| Crystal | Symmetry | Case | Functional | Remark | Result |
|---|---|---|---|---|---|
| VMo3Rh6 | P21/m | - | r2SCAN | - | field gradient Vzz (V) 0.83 ×10²¹ V/m²; field gradient's asymmetry (V) 0.71; quadrupole coupling size (V) 1.05 MHz; highest NQR line (V) 0.212 MHz |
| Sn2Te5 | C2/m | - | r2SCAN+rVV10 | - | electrons per atom (filled shells, Sn 5s) 1.8; band centre from the valence band top (filled shells, Sn 5s) -6.55 eV; electrons per atom (filled shells, Sn 5p) 2.1; electrons per atom (filled shells, Te 5s) 1.9; band centre from the valence band top (filled shells, Te 5s) -11.38 eV; electrons per atom (filled shells, Te 5p) 4.1 |
| Cu2TeBr6 | R-3 | - | HSE06 | - | computed band gap 2.23 eV |
| Ta3C2 | R-3c | - | r2SCAN | - | resistivity times mean free path along worst axis 17.9 ×10⁻¹⁶ Ω m² |
| Ca2Cu3AuGe4 | P-4m2 | - | r2SCAN | - | interband ε2 (3 eV) 10; interband ε2 (5 eV) 7.7 |
| BaPt2Al5 | Immm | - | r2SCAN | - | energy of formation -0.87 eV/atom |
| TiPdCuSn | F-43m | 119Sn Mössbauer spectrum | r2SCAN | - | isomer shift against CaSnO3 or SnO2 (Sn) 1.28 mm/s; quadrupole splitting (Sn) 0.00 mm/s |
| ScTiCu4ZnGa | P4/mmm | - | r2SCAN | - | nearest neighbours (Cu–Zn) 2.56 Å; nearest neighbours (Ti–Cu) 2.56 Å; nearest neighbours (Cu–Ga) 2.67 Å; nearest neighbours (Sc–Cu) 2.67 Å |
| Na2ScPuSe4 | P2/m | - | r2SCAN+rVV10 shifted to the HSE06 gap | - | refractive index at long wavelengths 2.51; electronic permittivity 6.30; refractive index at 589 nm 2.88; birefringence at long wavelengths 0.302; birefringence at 589 nm 0.715; onset of direct absorption at 1 per μm 1.84 eV |
| PaCuGeO | P4/nmm | - | r2SCAN | - | mean Bader basin volume (Pa) 18.1 Å³; mean Bader basin volume (Cu) 13.2 Å³; mean Bader basin volume (Ge) 19.3 Å³; mean Bader basin volume (O) 10.8 Å³ |
| BaNiAl4 | Pmma | - | r2SCAN | - | electrons per atom (filled shells, Ba 5p) 5.9; band centre from the Fermi level (filled shells, Ba 5p) -13.82 eV; electrons per atom (filled shells, Ni 3d) 8.9; band centre from the Fermi level (filled shells, Ni 3d) -2.69 eV; electrons per atom (filled shells, Al 3p) 2.4; band centre from the Fermi level (filled shells, Al 3p) -3.38 eV |
| Na3P4 | R-3c | - | r2SCAN | - | mean Bader basin volume (Na) 10.8 Å³; mean Bader basin volume (P) 32.1 Å³ |
| CuH2C10O4F12 | P-1 | - | r2SCAN+rVV10 shifted to the HSE06 gap | - | onset of direct absorption at 1 per μm 4.33 eV; computed onset above band gap 0.55 eV; onset of direct absorption at 10 per μm 4.64 eV; direct absorption at 589 nm 0.00 per μm; efficiency of an ideal solar cell 0.5 μm thick by direct absorption 0.0 % |
| Y8SiTe3S3 | R-3m | - | r2SCAN+rVV10 | - | reflectance (450 nm) 28 %; reflectance (550 nm) 35 %; reflectance (633 nm) 40 %; reflectance (650 nm) 41 % |
| MgZn2Al2 | I4/mmm | - | r2SCAN | metallic, and in good metals electrons carry most of the heat | electronic thermal conductivity by Wiedemann Franz at 300 K 90 W/(m K); bulk over shear modulus 2.25; longitudinal sound speed 5.41 km/s; transverse sound speed 2.86 km/s; mean sound speed 3.19 km/s; Debye temperature 366 K; minimum lattice thermal conductivity 0.92 W/(m K) |
| AgMn2S4 | P2/m | - | r2SCAN | - | shear modulus 18.5 GPa; Young's modulus 49.4 GPa; Poisson ratio 0.34; density 4.28 g/cm³; hydrostatic bulk modulus 45.0 GPa; universal anisotropy index 4.9 |
| TmRhB4 | Pbam | - | r2SCAN | metallic, and in good metals electrons carry most of the heat | bulk over shear modulus 1.43; longitudinal sound speed 7.09 km/s; transverse sound speed 4.27 km/s; mean sound speed 4.72 km/s; Debye temperature 653 K; minimum lattice thermal conductivity 1.9 W/(m K) |
| PbNpBr6 | C2/m | - | r2SCAN+rVV10 | - | computed band gap 1.27 eV |
| Fr2SiF6 | Fm-3m | - | r2SCAN | - | mean Bader charge (Fr) 0.96 e; mean Bader charge (Si) 3.41 e; mean Bader charge (F) -0.89 e |
| K2Ba2O3 | C2/m | - | r2SCAN+rVV10 | - | mean electron mass 0.57 m_e |
| K2Np2TiS6 | C2/m | - | r2SCAN+rVV10 | - | volume 26.5 Å³/atom |
| Li4FeCr3O8 | C2/m | - | HSE06 | - | computed band gap 3.50 eV |
| RbSr2NbO5 | Immm | - | r2SCAN | - | computed band gap 3.30 eV |
| C22H14F2 | P-1 | - | r2SCAN+rVV10 shifted to the HSE06 gap | - | refractive index at long wavelengths 1.86; electronic permittivity 3.47; refractive index at 589 nm 1.94; birefringence at long wavelengths 0.333; birefringence at 589 nm 0.395; Abbe number 15 |
| Ca2ZrPt4Ga3 | P-4m2 | - | r2SCAN | - | states at the Fermi level 0.51 per eV per atom |
| SrY2Zn3 | P4/mmm | - | r2SCAN | - | mean Bader charge (Sr) 1.23 e; mean Bader charge (Y) 1.48 e; mean Bader charge (Zn) -1.40 e |
| Ti3As | P42/n | - | r2SCAN | - | electrons per atom (filled shells, Ti 3d) 3.0; band centre from the Fermi level (filled shells, Ti 3d) -1.34 eV; electrons per atom (filled shells, As 4s) 1.5; band centre from the Fermi level (filled shells, As 4s) -12.16 eV; electrons per atom (filled shells, As 4p) 3.9; band centre from the Fermi level (filled shells, As 4p) -4.34 eV |
| In7Ga2Bi2 | C2/m | - | r2SCAN | - | interband ε2 (0.5 eV) 216; interband ε2 (0.75 eV) 129; interband ε2 (1 eV) 83; interband ε2 (1.25 eV) 58; interband ε2 (1.5 eV) 40; interband ε2 (2 eV) 24 |
| Li2CeCuCl8 | P-1 | - | r2SCAN+rVV10 shifted to the HSE06 gap | - | refractive index at 589 nm (at 42° from a) 1.95; refractive index at 589 nm (at 29° from c) 2.18; refractive index at 589 nm (at 46° from b) 2.22 |
| ordered Ba0.5Sr0.5As2 | Pm | - | r2SCAN+rVV10 | - | permittivity at 633 nm (ε1) 9.4; permittivity at 633 nm (ε2) 8.8 |
| SrRh12Si6 | R-3m | - | r2SCAN | - | nearest neighbours (Rh–Si) 2.34 Å; nearest neighbours (Sr–Rh) 3.40 Å |
| YGa5Al | P4/mmm | - | r2SCAN | - | shear modulus 25.7 GPa; Young's modulus 68.4 GPa; Poisson ratio 0.33; density 5.69 g/cm³; hydrostatic bulk modulus 67.1 GPa; universal anisotropy index 0.66 |